Calculated properties

[r2SCAN] Sb transport along the Σ11 (113)/[11̄0] symmetric tilt grain boundary in face-centred cubic Ir (remark: this method missed its lab check): energy of Sb in the substitutional position above its ground-state configuration there = 0.00 eV, substitutional antimony–iridium vacancy pair energy relative to the most stable antimony state there = 0.57 eV